Compound & Symmetry & Case & Theory & Remark & Surface energy γ [J m-2] \\
\hline
NaSr3Ta4O12 (211) & Im-3, no. 204 & - & DFT-r2SCAN & - & 1.4 \\
Ga3OCl5 & P-1 & (102) surface & r2SCAN+rVV10 & - & 0.1 \\
KTlGa2Te3 & P2/m & (110) surface & r2SCAN+rVV10 & - & 0.4 \\
Zn3Te2S (010) & Cmc21, no. 36 & - & DFT-r2SCAN & - & 0.3 \\
NaZrSe2 & I41/amd & (001) surface & DFT-r2SCAN & - & 0.4 \\
alpha-KrF2 & I4/mmm & (310) surface & r2SCAN+rVV10 & perhaps lowered by a distortion & 0.2 \\
AgMgBeAlTe4 (103) & I-4, no. 82 & - & DFT-r2SCAN & - & 0.4 \\
GeSi8As7 (201) & P2/m, no. 10 & - & DFT-r2SCAN & perhaps lowered by a distortion & 0.2 \\
FrPbAt3 (01-12) & R-3c, no. 167 & - & r2SCAN+rVV10 & - & 0.2 \\
Sc2Os3Ge (0001) & R-3m, no. 166 & alternate slab termination & DFT-r2SCAN & - & 1.6 \\
Ca2Tm5S8 (001) & I4/mmm, no. 139 & - & DFT-r2SCAN & - & 0.6 \\
CaLa3Rh4O14 (11-20) & R-3m, no. 166 & - & DFT-r2SCAN & - & 1.2 \\